When MoTeO6 (space group R-3) is calculated with r2SCAN+D4, the total magnetic moment per atom is 0.0 Bohr magnetons per atom. When CsGeF3 (space group R3m, No. 160) is calculated with r2SCAN+rVV10, the total magnetic moment per atom is 0.0 Bohr magnetons per atom. We ran r2SCAN on scheelite-type BaWO4 and found that its total magnetic moment per atom is 0.0 Bohr magnetons per atom. We ran r2SCAN+rVV10 on Ba3Ga3SiH (space group Imm2, No. 44) and found that its total magnetic moment per atom is 0.0 Bohr magnetons per atom. We ran r2SCAN+rVV10 on NaNbO2 (space group P63/mmc) and found that its total magnetic moment per atom is 0.0 Bohr magnetons per atom. We ran PBE on LiBaCoGe (space group P2_1/m, No. 11) and found that its total magnetic moment per atom is 0.0 Bohr magnetons per atom. When CsIn(SeO3)2 (space group R-3m) is calculated with r2SCAN, the total magnetic moment per atom is 0.0 Bohr magnetons per atom. We ran r2SCAN+rVV10 on KSO3Cl (space group P2_1/m, No. 11) and found that its total magnetic moment per atom is 0.0 Bohr magnetons per atom. When ScAlCO (space group R-3m, No. 166) is calculated with HSE06, the total magnetic moment per atom is 0.0 Bohr magnetons per atom. We ran r2SCAN on VCoNi2 (space group Ama2, No. 40) and found that its total magnetic moment per atom is 0.0 Bohr magnetons per atom. We ran r2SCAN+rVV10 on Li2HfZrSb2 (space group P-4m2) and found that its total magnetic moment per atom is 0.0 Bohr magnetons per atom. When CeTh3 (space group Pm-3m, No. 221) is calculated with PBE, the total magnetic moment per atom is 0.0 Bohr magnetons per atom. When GaTiTaO6 (space group P4_2nm, No. 102) is calculated with PBE+D3, the total magnetic moment per atom is 0.0 Bohr magnetons per atom. We ran r2SCAN+rVV10 on Sr3InP3 (space group Pnma, No. 62) and found that its total magnetic moment per atom is 0.0 Bohr magnetons per atom. We ran r2SCAN+rVV10 on PbVO3Cl (space group Pca2_1, No. 29) and found that its total magnetic moment per atom is 0.0 Bohr magnetons per atom. When ZrSnS3 (space group Pnma, No. 62) is calculated with PBEsol, the total magnetic moment per atom is 0.0 Bohr magnetons per atom. When rooseveltite (BiAsO4) is calculated with r2SCAN, the total magnetic moment per atom is 0.0 Bohr magnetons per atom. When Ba3Al2Ge2 (space group Immm, No. 71) is calculated with r2SCAN, the total magnetic moment per atom is 0.0 Bohr magnetons per atom. We ran r2SCAN on CsMoTeO6 (space group C2, No. 5) and found that its total magnetic moment per atom is 0.0 Bohr magnetons per atom. We ran r2SCAN+rVV10 on IrSn2 (space group Fm-3m, No. 225) and found that its total magnetic moment per atom is 0.0 Bohr magnetons per atom. We ran r2SCAN on ZrPd2P2 (space group P-3m1, No. 164) and found that its total magnetic moment per atom is 0.0 Bohr magnetons per atom. We ran r2SCAN+rVV10 on Hf2ReAu (space group Fm-3m, No. 225) and found that its total magnetic moment per atom is 0.0 Bohr magnetons per atom. We ran r2SCAN on ThRhC2 (space group Amm2, No. 38) and found that its total magnetic moment per atom is 0.0 Bohr magnetons per atom. When AcSBr (space group R-3m, No. 166) is calculated with r2SCAN+rVV10, the total magnetic moment per atom is 0.0 Bohr magnetons per atom. When OsPBr (space group P21/c) is calculated with r2SCAN+rVV10, the total magnetic moment per atom is 0.0 Bohr magnetons per atom. When Th2COF2 (space group P2/m, No. 10) is calculated with r2SCAN+rVV10, the total magnetic moment per atom is 0.0 Bohr magnetons per atom. We ran r2SCAN on Rb2Pb2O3 (space group I2_13, No. 199) and found that its total magnetic moment per atom is 0.0 Bohr magnetons per atom. We ran r2SCAN on cristobalite-like BPO4 and found that its total magnetic moment per atom is 0.0 Bohr magnetons per atom. We ran r2SCAN on UNi2As2 (space group P4/nmm, No. 129) (remark: the magnetic order is undecided) and found that its total magnetic moment per atom is 0.0 Bohr magnetons per atom. When KLi2Bi (space group Fm-3m, No. 225) is calculated with HSE06+D3, the total magnetic moment per atom is 0.0 Bohr magnetons per atom. We ran r2SCAN on Cu2ZrSn (space group P6_3/mmc, No. 194) and found that its total magnetic moment per atom is 0.0 Bohr magnetons per atom. When HfZrGe2 (space group P2_1/m, No. 11) is calculated with r2SCAN, the total magnetic moment per atom is 0.0 Bohr magnetons per atom.